At the r2SCAN level, KHF2 [R-3m, #166] shows a m* of holes parallel to the (001) plane of 17 m_0 and a mh* along c of 4.2 m_0.
According to r2SCAN+U, CuCoTeO6 [Pc, #7] has a hole mass along the b-axis of 2.3 m_0, a m* of holes at 3° from the normal to (100) of 2.5 m_0 and a valence-band hole effective mass at an angle of 3° to c of 2.8 m_0.
According to r2SCAN+rVV10, C8H10O5 [P21, #4] has a hole mass along the b-axis of 9.2 m_0, a hole effective mass at 10° from the a axis of 9.5 m_0 and a hole mass 10° off the ab-plane normal of 18 m_0.
At the r2SCAN level, Na2ZnTi3O8 [R3m, #160] shows a m* of holes parallel to the (001) plane of 1.3 m_0.
At the r2SCAN+U level, Na4CoAuO5 [Cmcm, #63] shows a mh* along c of 3.9 m_0, an effective mass of holes in the a direction of 11 m_0 and a hole mass along the b-axis of 39 m_0.
At the r2SCAN level, Li3Al3SiO8 [R-3m, #166] shows a m* of holes parallel to the (001) plane of 4.2 m_0 and a mh* along c of 1.1 m_0.
At the r2SCAN level, CrP2O8 [C2/c, #15] shows a hole mass along the b-axis of 0.92 m_0 and an effective mass of holes in the a direction of 2.1 m_0.
At the r2SCAN level, CsLiBeH4 [P21/m] shows a hole mass along the b-axis of 0.73 m_0 and an effective mass of holes in the a direction of 4.2 m_0.